LDA gives the (110) surface of CoNi3B2 [Fmm2] (7.3 Å film) a work function of 4.88 eV.
GGA-PBEsol gives Cd4RbAs3 (11-20) [R-3m] (film 6.7 angstroms in thickness) a work function of 4.25 eV.
GGA-PBEsol gives CoRu (10-10) [P-3m1] (film 9.2 angstroms in thickness) a work function of 4.63 eV.
GGA-PBE predicts that Sn replacing As (next to 2 Ge and 1 Si) in a sheet of Ge3Si3P4As2 (substituted fraction x = 1/6) (remark: doubtful) has a work function of 5.00 eV.